{"formula": "SiHI2 on Si-precovered (11.8 nm⁻²), Si-terminated Mo3Si(110)", "case": "surface cell area 1.35 nm²", "xc": "rev-vdW-DF2", "shortest Si(adsorbate)–Si(surface) bond length [Å]": 2.33, "longest I-Si bond length in the adsorbate [Å]": 2.48, "d_Si–H of the adsorbed species [Å]": 1.50}
{"formula": "α-cristobalite SiO2(101) with 2.4 OSiMe3 and 2.4 OH per nm²", "case": "C atom (in a molecule with no bond to the surface; bonded to 2 H and 2 C) of intact adsorbed EtCOOH, coverage 0.61 per nm²", "xc": "HSE06 ΔSCF on r²SCAN+rVV10 geometries", "remark": "its lab check passed, but had no case like this; one of several forms of this termination; at best metastable, as a reacted form is lower", "C 1s core-level binding energy (CLBE, from the surface's pre-adsorption vacuum level, aligned to one measured peak) [eV]": 290.50}
{"formula": "amorphous In-Ga-Zn oxide (In:Ga:Zn = 2:1:2)", "case": "Zn atom (bonded to 4 O; 2.38 Å from the defect) at two interstitial H from a split H2 (charge 0; as one H on metal and a hydroxyl; the metals nearest to either H are In at 1.9 Å, Zn at 2.4 Å, Zn at 2.4 Å, Zn at 2.5 Å and Zn at 2.5 Å)", "xc": "HSE06 on r²SCAN geometries", "remark": "such values missed their lab check; a learned potential made the glass", "⁶⁷Zn quadrupolar coupling constant C_Q [MHz]": 30.7}
{"formula": "Rh(CH2CHCH2)3/purge/Si2H6/purge sequence for thermal RhSi ALD on MnP-structured RhSi(011) with Si termination (cell axes b < a < c)", "case": "doses: 10 Pa for 2 s then 100 Pa for 10 s, with 5 s purges", "xc": "a mean-field microkinetic model on optB88-vdW//rev-vdW-DF2 (worse than guessing on published processes)", "remark": "this model missed its lab check; depends on steps whose barriers are unknown; growth from the precursor alone may be false; the precursor already loosens a ligand as it lands; the model has no sink for the precursor's carbon, so any that stays limits growth; self-limited growth, with solid SiC favoured", "net per-cycle Rh growth at 100 °C [atoms/nm²]": 1.5, "net per-cycle Si growth at 100 °C [atoms/nm²]": 2.0}
{"formula": "near-interface Ga dangling bond with three N back-bonds at SiO2 on both polar faces of Al0.25Ga0.75N", "case": "0.6 Å into the Al0.25Ga0.75N from interface 1, the metal face, (0001), of Al0.25Ga0.75N against SiO2, total charge 0, reaction: among the atoms of Ga-H + HCl, a step that breaks Ga-O, Ga-H and Cl-H and forms Al-Cl and H-H", "xc": "DFT-HSE06", "remark": "one path at one site in one model; an end point may not be fully relaxed; may include a change elsewhere in the stack; not checked against measurements", "initial-state energy relative to the isolated neutral passivated site and gas-phase HCl [eV]": 0.98}
{"formula": "TiSi2", "sg": "Cmcm", "case": "Al migration by the vacancy mechanism, on Si's site, paired with a vacancy of Si, axes a < c < b", "xc": "optB86b-vdW on r²SCAN geometries", "remark": "not checked against measurements; activation energies built on it missed their lab check", "migration energy along [100] [eV]": 0.62, "upper bound on the migration barrier within the (010) plane [eV]": 0.63, "Em (3D), upper bound [eV]": 1.89, "peak energy of the highest impurity–vacancy exchange step, measured from the most strongly bound impurity–vacancy pair [eV]": 0.37}
{"formula": "tetragonal ZrSiO4", "sg": "I4_1/amd", "case": "As interstitial, dopant-favourable growth limit, μ_As − μ_As(elemental) = 0 eV", "xc": "r²SCAN with HSE06 band edges", "remark": "a lower state may be missing; an unsure finite-size correction; the guest may have taken a host atom's site; not checked against measurements", "formation energy E_f of the defect with charge +3 for a Fermi level at the top of the valence band [eV]": -2.94, "defect formation energy at mid-gap [eV]": 6.74}
{"formula": "reaction Mo((CH3)3CN)2(N(CH3)2)2* → Mo((CH3)3CN)2(CH3NCH2)(N(CH3)2)* + H* on Si-terminated tetragonal MoSi2(112) precovered with 19.4 Mo per nm²", "case": "surface cell area 1.65 nm²", "xc": "harmonic transition-state theory on RPBE//rev-vdW-DF2", "remark": "an adsorbed state may be short-lived; only an estimate, as no saddle converged; may be too fast, as any rise to the separated fragments isn't counted", "base-10 logarithm of the forward reaction rate constant in s⁻¹ at 200 °C": 10.2, "base-10 logarithm of the forward reaction rate constant in s⁻¹ at 300 °C": 10.7, "base-10 logarithm of the forward reaction rate constant in s⁻¹ at 400 °C": 11.1}